First-principles data

TiF4 adsorbed on bare TiN(100), coverage 0.86 per nm², intact by r²SCAN+rVV10 => Bader net charge on the adsorbed molecule or its fragments -0.92 e, work function change upon adsorption 0.66 eV
polycrystalline fcc Au interconnect line with no liner, trench aspect ratio (depth:width) of 2, 295 K, walls fully diffuse, grain size = linewidth by r²SCAN + a Boltzmann-Landauer line model (remark: not checked against measurements; some of the line model's inputs missed their lab checks; the functionals differ widely on the bulk resistivity; the grain boundaries' resistance may not be converged; the grain boundaries' resistance may depend on the cell) => normalized line resistance R/L for a 8 nm trench width 1050 Ω/μm, normalized line resistance R/L for a 10 nm trench width 568 Ω/μm, normalized line resistance R/L for a 15 nm trench width 189 Ω/μm, normalized line resistance R/L for a 20 nm trench width 88.2 Ω/μm, normalized line resistance R/L for a 50 nm trench width 8.89 Ω/μm
adsorbate-free Cu (111) facet, Al atom (bonded to 3 C, and to 3 Cu of the surface) of intact adsorbed AlEt3, at a coverage of 1.14/nm² by PBEsol ΔSCF on r²SCAN+rVV10 geometries (remark: its lab check passed, but had no case like this; its calibration, in a metal, may not carry over) => binding energy E$_{b}$ of the aluminum 2p3/2 level with respect to the Fermi energy after calibration to one experimental line 72.24 eV
corundum (Al$_{2}$O$_{3}$), complex of H at an interstitial site and a Si substitutional on Al, charge +1, spin 1/2, about C1 symmetry, nucleus: H with 2 Al at 1.91 to 1.96 Å and 6 O at 2.01 to 2.06 Å, part of the defect and with the most spin by DD-PBE0 on HSE06 geometries (remark: this charge is never the stable one) => A$_{iso}$(¹H) 1436 MHz, axial component b of the ¹H hyperfine tensor (with A∥ = a + 2b) 8.24 MHz, Voronoi spin population of the atom 0.670 electrons
MgO (space group Fm-3m), cleavage on the (210) plane, cut between atomic planes 0.94 Å apart, with Mg and O outermost on both sides by DFT (r2SCAN) => rigid decohesion energy at an opening of 1.05 Å 2.508 J m⁻², rigid decohesion energy at an opening of 1.4 Å 3.145 J m⁻², rigid decohesion energy at an opening of 1.9 Å 3.708 J m⁻², rigid decohesion energy at an opening of 2.6 Å 4.080 J m⁻², rigid decohesion energy at an opening of 3.6 Å 4.250 J m⁻², rigid separation energy in the large-separation limit 4.298 J m⁻²
CaF2 (space group Fm-3m), vanadium (V, which isn't a vacancy) on Ca's site by r²SCAN with HSE06 band edges (remark: such peaks were too low in GaN; this method missed its lab check on levels) => vertical emission energy for radiative hole capture by the 0 state 3.56 eV
O diffusion along the (11-22)[1-100] symmetric tilt grain boundary in hcp Ru by RPBE (remark: the same calculation in r2SCAN missed its lab check) => oxygen interstitial migration energy in the [1$\bar{1}$00] direction 1.03 eV, oxygen interstitial migration energy in the [11$\bar{2}$$\bar{3}$] direction 0.68 eV
4H-SiC (space group #186), complex of an O substitutional on C and an As substitutional on Si, ground-state configuration in each charge state by hybrid DFT (HSE06) (remark: not checked against measurements) => charge-state +2 relaxation volume, Fermi level pinned to the valence band edge 3.2 Å^3, relaxation volume in charge state +2 with the Fermi level at the conduction band minimum 3.9 Å^3, biaxial strain coefficient of the formation energy ((001) plane, tensile strain positive) in charge state +2, Fermi energy at the valence-band maximum -202 meV/%, lowest slope of formation energy vs. tensile strain among defect orientations, uniaxial stress along [100], charge +2, Fermi level at the valence band maximum -118 meV/%, strain coefficient of the formation energy (tension positive) for uniaxial loading along [100] with free lateral relaxation, most positive over orientations, charge +2, Fermi level at E$_{V}$ -3 meV/%